{"formula": "Ge5Si5C2", "sg": "P1", "case": "As substituting for Si (site 5 of 5), 1 in 10", "xc": "DFT-LDA", "electronic DOS in a window of about ±0.4 eV centered on the Fermi energy [states/eV per atom]": 0.183}
{"formula": "La2MoO6", "sg": "I41/acd", "case": "Co substituting for Mo, 1 in 4", "xc": "DFT (r2SCAN)", "net magnetic moment of the simulation cell (spin only) [Bohr magnetons]": 3, "maximum local spin moment [Bohr magnetons]": 1.721}
{"formula": "(10-11)-oriented Cu2Ir3 surface", "sg": "R-3m", "case": "9.2 Å thin film", "xc": "r2SCAN+SOC", "calculated electronic band gap [eV]": 0.00}
{"formula": "Nb2ScSi2", "sg": "P4/mbm", "case": "neutral Si vacancy, 30-atom supercell", "xc": "HSE12+SOC", "electronic DOS in a window of about ±0.4 eV centered on the Fermi energy [states/eV per atom]": 0.391}
{"formula": "(010)-oriented Al3GaP2Sb2 surface", "sg": "Cm", "case": "8.2 Å thin film", "xc": "DFT (r2SCAN)", "EA [eV]": 4.10}
{"formula": "AlSr2Te4", "sg": "P2_1/m", "xc": "PET-OMAD-S (machine-learned potential)", "Debye temperature derived from elastic moduli [K]": 179.0}
{"formula": "NbLa2O5", "sg": "I4/m", "case": "neutral La-on-Nb antisite defect, 32-site supercell, all Δμ = 0 relative to the elemental phases", "xc": "r2SCAN+D3(BJ)", "E_form [eV]": 0.51}
{"formula": "(010)-oriented Ge2STe surface", "sg": "P2_1/m", "case": "6.0 Å thin film", "xc": "HISS", "EA [eV]": 3.98}
{"formula": "RbNbAsO5Cl", "sg": "P4/nmm", "case": "(100) surface, 10.0 Å film", "xc": "MACE-MPA-0 (machine-learned potential)", "surface energy [J m-2]": 0.38}
{"formula": "CuLa3SiSe7", "sg": "P6_3", "case": "Bi at the Se position (site 2 of 3), 1 in every 14 substituted", "xc": "hybrid DFT (HSE06)", "remark": "doubtful: it includes the strain energy of another functional's geometry", "ΔE_sub [eV]": 3.62}
{"formula": "CdCaC2O6", "sg": "R-3", "case": "Ag at the Ca position, 1 in every 4 substituted", "xc": "DFT (r2SCAN)", "net magnetic moment of the simulation cell (spin only) [Bohr magnetons]": 1, "maximum local spin moment [Bohr magnetons]": 0.399}
{"formula": "Al7P6As", "sg": "R3m", "case": "neutral Al vacancy (site 6 of 7), 56-site supercell, all Δμ = 0 relative to the elemental phases", "xc": "DFT (PBEsol)", "E_form [eV]": 4.92}
{"formula": "SnHgCu2STe3", "sg": "Cm", "case": "In at the Hg position, 1 in every 4 substituted", "xc": "WC", "remark": "doubtful: it includes the strain energy of another functional's geometry", "ΔE_sub [eV]": -0.10}
{"formula": "(110)-oriented AuBaO2 surface", "sg": "C2/m", "case": "20.6 Å thin film", "xc": "r2SCAN+D3(BJ)-ATM", "calculated electronic band gap [eV]": 0.00}
{"formula": "(11-20)-oriented Pd2AsTe surface", "sg": "P-6m2", "case": "9.9 Å thin film", "xc": "PET-MAD-S 1.6 (machine-learned potential)", "surface energy [J m-2]": 0.59}
{"formula": "(110)-oriented GaMn2W surface", "sg": "P4/mmm", "case": "6.3 Å thin film", "xc": "DFT (PBEsol)", "average nearest-neighbor distance ⟨d_NN⟩ [Å]": 2.497, "extent of the slab's atomic coordinates along the surface normal [Å]": 4.902, "minimum nearest-neighbour distance [Å]": 2.456}